DFT results

We ran HSE06 on r²SCAN geometries on an O atom (bonded to 3 In; 3.18 Å from the defect) at interstitial H (charge -1; as H on metal; nearest metals In at 1.7 Å, In at 2.0 Å, In at 3.0 Å, In at 3.1 Å and In at 3.1 Å) in amorphous form of In₂O₃ (remark: such values missed their lab check; a learned potential made the glass; usually not the lowest form at this charge; includes a lasting rearrangement of the glass) and found that its quadrupole coupling C_Q of ¹⁷O is 6.27 MHz. We ran r2SCAN meta-GGA on an O atom (bonded to 1 In, 2 Ga and 1 Zn; 3.75 Å from the defect) at interstitial H (charge -1; as a hydroxyl; nearest metals In at 2.3 Å, Ga at 2.5 Å, In at 2.5 Å, Ga at 2.8 Å and Zn at 3.0 Å) in amorphous InGaZnO₄ quenched at 3 K/ps (remark: such values missed their lab check; a learned potential made the glass; metals trap two of the electrons, and in HSE06 such forms are almost never as stable as charge +1) and found that its quadrupole coupling C_Q of ¹⁷O is 4.66 MHz and its field-gradient asymmetry η is 0.86. We ran HSE06 on r²SCAN geometries on an O atom (bonded to 2 Ga and 1 Zn; 1.88 Å from the defect) at interstitial H (charge -1; as a hydroxyl; nearest metals Zn at 2.7 Å, Ga at 2.7 Å, Zn at 2.7 Å, In at 2.8 Å and In at 3.0 Å) in amorphous 4:2:3 indium-gallium-zinc oxide (remark: such values missed their lab check; a learned potential made the glass; metals trap two of the electrons, and in HSE06 such forms are almost never as stable as charge +1; includes a lasting rearrangement of the glass) and found that its quadrupole coupling C_Q of ¹⁷O is 4.50 MHz. When an O atom (bonded to 3 In and 1 Zn; 3.17 Å from the defect) at an O vacancy holding one H (charge -1; as H on metal; the missing O was bonded to 3 In; nearest metals In at 1.5 Å, In at 2.2 Å, Ga at 2.5 Å, In at 2.7 Å and In at 3.5 Å) in amorphous In-Ga-Zn oxide (In:Ga:Zn = 3:1:2) is calculated with r2SCAN meta-GGA (remark: such values missed their lab check; a learned potential made the glass; it may ionize in a larger cell; metals trap two of the electrons, and in HSE06 such forms are almost never as stable as charge +1; includes a lasting rearrangement of the glass), the quadrupole coupling C_Q of ¹⁷O is -1.83 MHz and the field-gradient asymmetry η is 0.48. When an O atom (bonded to 4 In; 3.56 Å from the defect) at interstitial H (charge -1; as a hydroxyl; nearest metals In at 2.7 Å, In at 2.7 Å, In at 2.7 Å, In at 2.8 Å and In at 2.9 Å) in amorphous In-Ga oxide (In:Ga = 3:1) is calculated with r2SCAN meta-GGA (remark: such values missed their lab check; a learned potential made the glass; it may ionize in a larger cell; metals trap two of the electrons, and in HSE06 such forms are almost never as stable as charge +1), the quadrupole coupling C_Q of ¹⁷O is -1.44 MHz and the field-gradient asymmetry η is 0.48. We ran r2SCAN meta-GGA on an O atom (bonded to 1 In, 1 Ga and 1 Zn; 2.65 Å from the defect) at interstitial H (charge -1; as H on metal; nearest metals Ga at 1.7 Å, In at 2.1 Å, In at 2.4 Å, Zn at 2.8 Å and In at 3.0 Å) in amorphous 1:2:1 indium-gallium-zinc oxide (remark: such values missed their lab check; a learned potential made the glass; usually not the lowest form at this charge; includes a lasting rearrangement of the glass) and found that its quadrupole coupling C_Q of ¹⁷O is 4.58 MHz and its field-gradient asymmetry η is 0.47.